r2SCAN meta-GGA predicts that Sc6P5S in C2/m has an absorptive part of the interband relative permittivity at 3 eV of 11 and an absorptive part of the interband relative permittivity at 5 eV of 9.3.
r2SCAN+rVV10 predicts that SrInP in Pnma has an absorptive part of the interband relative permittivity at 3 eV of 14 and an absorptive part of the interband relative permittivity at 5 eV of 7.8.
r2SCAN meta-GGA gives rhombohedral MgCuAu4Al2 in R-3m an absorptive part of the interband relative permittivity at 0.5 eV of 46, an absorptive part of the interband relative permittivity at 0.75 eV of 25, an absorptive part of the interband relative permittivity at 1 eV of 19, an absorptive part of the interband relative permittivity at 1.25 eV of 13, an absorptive part of the interband relative permittivity at 1.5 eV of 13 and an absorptive part of the interband relative permittivity at 2 eV of 20.
r2SCAN meta-GGA predicts that NbPdB in Cmcm has an absorptive part of the interband relative permittivity at 0.5 eV of 39, an absorptive part of the interband relative permittivity at 0.75 eV of 34, an absorptive part of the interband relative permittivity at 1 eV of 30, an absorptive part of the interband relative permittivity at 1.25 eV of 29, an absorptive part of the interband relative permittivity at 1.5 eV of 26 and an absorptive part of the interband relative permittivity at 2 eV of 27.
r2SCAN meta-GGA predicts that InAl2Ge2 in P-3m1 has an absorptive part of the interband relative permittivity at 0.5 eV of 15, an absorptive part of the interband relative permittivity at 0.75 eV of 13, an absorptive part of the interband relative permittivity at 1 eV of 23, an absorptive part of the interband relative permittivity at 1.25 eV of 31, an absorptive part of the interband relative permittivity at 1.5 eV of 23 and an absorptive part of the interband relative permittivity at 2 eV of 42.
r2SCAN+rVV10 gives LaAuTe in P4/nmm an absorptive part of the interband relative permittivity at 0.5 eV of 3.0, an absorptive part of the interband relative permittivity at 0.75 eV of 1.3, an absorptive part of the interband relative permittivity at 1 eV of 2.3, an absorptive part of the interband relative permittivity at 1.25 eV of 12, an absorptive part of the interband relative permittivity at 1.5 eV of 16 and an absorptive part of the interband relative permittivity at 2 eV of 13.
r2SCAN meta-GGA gives orthorhombic Ru6Al5As in Immm an absorptive part of the interband relative permittivity at 0.5 eV of 45, an absorptive part of the interband relative permittivity at 0.75 eV of 15, an absorptive part of the interband relative permittivity at 1 eV of 6.2, an absorptive part of the interband relative permittivity at 1.25 eV of 3.6, an absorptive part of the interband relative permittivity at 1.5 eV of 2.7 and an absorptive part of the interband relative permittivity at 2 eV of 5.1.
r2SCAN+rVV10 gives orthorhombic Sn3Bi2 in Immm an absorptive part of the interband relative permittivity at 3 eV of 11 and an absorptive part of the interband relative permittivity at 5 eV of 2.8.
r2SCAN meta-GGA gives cubic Ru2HfGe in Fm-3m an absorptive part of the interband relative permittivity at 3 eV of 16 and an absorptive part of the interband relative permittivity at 5 eV of 24.
r2SCAN meta-GGA gives hexagonal CaRhIn in P-62m an absorptive part of the interband relative permittivity at 0.5 eV of 83, an absorptive part of the interband relative permittivity at 0.75 eV of 39, an absorptive part of the interband relative permittivity at 1 eV of 47, an absorptive part of the interband relative permittivity at 1.25 eV of 27, an absorptive part of the interband relative permittivity at 1.5 eV of 19 and an absorptive part of the interband relative permittivity at 2 eV of 19.
r2SCAN meta-GGA gives tetragonal Cu2CdMnS4 in I-42m an absorptive part of the interband relative permittivity at 3 eV of 4.5 and an absorptive part of the interband relative permittivity at 5 eV of 3.0.
r2SCAN meta-GGA gives orthorhombic LaPd6Au5 in Immm an absorptive part of the interband relative permittivity at 0.5 eV of 81, an absorptive part of the interband relative permittivity at 0.75 eV of 39, an absorptive part of the interband relative permittivity at 1 eV of 26, an absorptive part of the interband relative permittivity at 1.25 eV of 23, an absorptive part of the interband relative permittivity at 1.5 eV of 24 and an absorptive part of the interband relative permittivity at 2 eV of 19.
r2SCAN meta-GGA gives tetragonal Y4Pd15Sb in P4/mmm an absorptive part of the interband relative permittivity at 3 eV of 20 and an absorptive part of the interband relative permittivity at 5 eV of 9.8.
r2SCAN meta-GGA predicts that tetragonal Zn12Bi in I4/mmm has an absorptive part of the interband relative permittivity at 3 eV of 8.5 and an absorptive part of the interband relative permittivity at 5 eV of 1.8.
r2SCAN meta-GGA predicts that tetragonal Ni5SiBi in P4/mmm has an absorptive part of the interband relative permittivity at 0.5 eV of 54, an absorptive part of the interband relative permittivity at 0.75 eV of 74, an absorptive part of the interband relative permittivity at 1 eV of 49, an absorptive part of the interband relative permittivity at 1.25 eV of 38, an absorptive part of the interband relative permittivity at 1.5 eV of 31 and an absorptive part of the interband relative permittivity at 2 eV of 16.
r2SCAN+rVV10 gives monoclinic Sc6SnTe5 in C2/m an absorptive part of the interband relative permittivity at 3 eV of 6.1 and an absorptive part of the interband relative permittivity at 5 eV of 8.6.
r2SCAN meta-GGA gives Mg2ZnAl in Pmmm an absorptive part of the interband relative permittivity at 3 eV of 7.0 and an absorptive part of the interband relative permittivity at 5 eV of 1.3.
r2SCAN meta-GGA predicts that tetragonal HfVRh6 in P4/mmm has an absorptive part of the interband relative permittivity at 3 eV of 20 and an absorptive part of the interband relative permittivity at 5 eV of 9.7.
r2SCAN meta-GGA predicts that tetragonal Pd7GaAs2 in I4/mmm has an absorptive part of the interband relative permittivity at 0.5 eV of 47, an absorptive part of the interband relative permittivity at 0.75 eV of 34, an absorptive part of the interband relative permittivity at 1 eV of 33, an absorptive part of the interband relative permittivity at 1.25 eV of 46, an absorptive part of the interband relative permittivity at 1.5 eV of 31 and an absorptive part of the interband relative permittivity at 2 eV of 21.
r2SCAN meta-GGA gives LaRh5Ge2 in Immm an absorptive part of the interband relative permittivity at 3 eV of 14 and an absorptive part of the interband relative permittivity at 5 eV of 7.1.
r2SCAN meta-GGA gives orthorhombic NbPdP2 in Pnma an absorptive part of the interband relative permittivity at 0.5 eV of 42, an absorptive part of the interband relative permittivity at 0.75 eV of 32, an absorptive part of the interband relative permittivity at 1 eV of 33, an absorptive part of the interband relative permittivity at 1.25 eV of 32, an absorptive part of the interband relative permittivity at 1.5 eV of 29 and an absorptive part of the interband relative permittivity at 2 eV of 19.
r2SCAN meta-GGA gives ScHfZr2O in P4/mmm an absorptive part of the interband relative permittivity at 3 eV of 11 and an absorptive part of the interband relative permittivity at 5 eV of 7.1.
r2SCAN meta-GGA predicts that FeRhAl2 in P4/mmm has an absorptive part of the interband relative permittivity at 0.5 eV of 11, an absorptive part of the interband relative permittivity at 0.75 eV of 31, an absorptive part of the interband relative permittivity at 1 eV of 34, an absorptive part of the interband relative permittivity at 1.25 eV of 37, an absorptive part of the interband relative permittivity at 1.5 eV of 33 and an absorptive part of the interband relative permittivity at 2 eV of 16.
r2SCAN meta-GGA predicts that tetragonal Rb2AcTa2O7 in I4/mmm has an absorptive part of the interband relative permittivity at 0.5 eV of 0.07, an absorptive part of the interband relative permittivity at 0.75 eV of 1.6, an absorptive part of the interband relative permittivity at 1 eV of 1.3, an absorptive part of the interband relative permittivity at 1.25 eV of 0.59, an absorptive part of the interband relative permittivity at 1.5 eV of 0.55 and an absorptive part of the interband relative permittivity at 2 eV of 0.13.